DFT results

[optB88-vdW//rev-vdW-DF2] RhCp(CO)2 adsorbed on Rh(211) precovered with 11.2 H per nm², 1.78 nm² cell (remark: the same calculation in rev-vdW-DF2 missed its lab check on clean surfaces; an adsorbate's ring lies on the surface, and has nearly left its metal): adsorption energy E_ads (negative = bound) = -3.37 eV